Calculated properties

r2SCAN+rVV10 gives amorphous Hf38La33Si29 oxide (remark: a learned potential made the glass) a constant-volume specific heat (harmonic approximation, 500 K) of 0.408 kJ/(kg K) and a constant-volume specific heat (harmonic approximation, 600 K) of 0.424 kJ/(kg K).
r2SCAN+rVV10 gives amorphous Si40N35H25 at 2.564 g/cm³ (remark: a learned potential made the glass) a constant-volume specific heat (harmonic approximation, 100 K) of 0.203 kJ/(kg K), a constant-volume specific heat (harmonic approximation, 150 K) of 0.365 kJ/(kg K), a constant-volume specific heat (harmonic approximation, 200 K) of 0.517 kJ/(kg K), a constant-volume specific heat (harmonic approximation, 250 K) of 0.655 kJ/(kg K), a constant-volume specific heat (harmonic approximation, 300 K) of 0.774 kJ/(kg K) and a constant-volume specific heat (harmonic approximation, 400 K) of 0.958 kJ/(kg K).
r2SCAN+rVV10 predicts that amorphous Sb34As22Se44 (remark: a learned potential made the glass) has a constant-volume specific heat (harmonic approximation, 100 K) of 0.202 kJ/(kg K), a constant-volume specific heat (harmonic approximation, 150 K) of 0.234 kJ/(kg K), a constant-volume specific heat (harmonic approximation, 200 K) of 0.248 kJ/(kg K), a constant-volume specific heat (harmonic approximation, 250 K) of 0.255 kJ/(kg K), a constant-volume specific heat (harmonic approximation, 300 K) of 0.259 kJ/(kg K) and a constant-volume specific heat (harmonic approximation, 400 K) of 0.263 kJ/(kg K).
r2SCAN+rVV10 gives melt-quenched amorphous Hf0.58La0.23Ta0.19Ox (remark: a learned potential made the glass) a constant-volume specific heat (harmonic approximation, 100 K) of 0.126 kJ/(kg K), a constant-volume specific heat (harmonic approximation, 150 K) of 0.183 kJ/(kg K), a constant-volume specific heat (harmonic approximation, 200 K) of 0.227 kJ/(kg K), a constant-volume specific heat (harmonic approximation, 250 K) of 0.260 kJ/(kg K), a constant-volume specific heat (harmonic approximation, 300 K) of 0.284 kJ/(kg K) and a constant-volume specific heat (harmonic approximation, 400 K) of 0.314 kJ/(kg K).
r2SCAN+rVV10 predicts that melt-quenched amorphous Zr0.6Ba0.4Ox (remark: a learned potential made the glass) has a constant-volume specific heat (harmonic approximation, 500 K) of 0.440 kJ/(kg K) and a constant-volume specific heat (harmonic approximation, 600 K) of 0.451 kJ/(kg K).
r2SCAN+rVV10 gives melt-quenched amorphous GeSiOx (Ge:Si = 58:42) (remark: a learned potential made the glass) a constant-volume specific heat (harmonic approximation, 500 K) of 0.716 kJ/(kg K) and a constant-volume specific heat (harmonic approximation, 600 K) of 0.755 kJ/(kg K).
r2SCAN+rVV10 predicts that melt-quenched amorphous Si0.52Al0.2Na0.16B0.12Ox (remark: a learned potential made the glass) has a constant-volume specific heat (harmonic approximation, 500 K) of 1.02 kJ/(kg K) and a constant-volume specific heat (harmonic approximation, 600 K) of 1.08 kJ/(kg K).
r2SCAN+rVV10 predicts that melt-quenched amorphous silicon calcium oxynitride (Si0.92Ca0.08O0.334N1.057) (remark: a learned potential made the glass) has a constant-volume specific heat (harmonic approximation, 500 K) of 0.945 kJ/(kg K) and a constant-volume specific heat (harmonic approximation, 600 K) of 1.01 kJ/(kg K).